Calculated properties

At the DFT-r2SCAN level, AgMg3(CO3)4 (space group C2) shows an rms vibrational amplitude of Ag in the a direction at 298 K of 0.089 angstrom, a root mean square displacement (RMSD) of Ag along the crystallographic b axis at 298 K of 0.099 angstrom, an rms displacement of Ag along c at 298 K of 0.083 angstrom, an rms vibrational amplitude of Mg in the a direction at 298 K of 0.078 angstrom, a root mean square displacement (RMSD) of Mg along the crystallographic b axis at 298 K of 0.075 angstrom and an rms displacement of Mg along c at 298 K of 0.076 angstrom.
At the DFT-r2SCAN level, Li2Ag2TiS4 (space group I-42m) shows an rms displacement of S along c at 298 K of 0.137 angstrom and an rms thermal displacement of S atoms normal to the c axis at 298 K of 0.122 angstrom.
According to r²SCAN+rVV10, monoclinic Ag2Ga2Te3Se (space group C2) has an rms vibrational amplitude of Te in the a direction at 298 K of 0.133 angstrom, a root mean square displacement (RMSD) of Te along the crystallographic b axis at 298 K of 0.123 angstrom, an rms displacement of Te along c at 298 K of 0.120 angstrom, an rms vibrational amplitude of Se in the a direction at 298 K of 0.114 angstrom, a root mean square displacement (RMSD) of Se along the crystallographic b axis at 298 K of 0.120 angstrom and an rms displacement of Se along c at 298 K of 0.124 angstrom.
At the r²SCAN+U level, orthorhombic Mn3VO8 (space group Cmc21) shows an rms vibrational amplitude of O in the a direction at 298 K of 0.066 angstrom, a root mean square displacement (RMSD) of O along the crystallographic b axis at 298 K of 0.066 angstrom and an rms displacement of O along c at 298 K of 0.071 angstrom.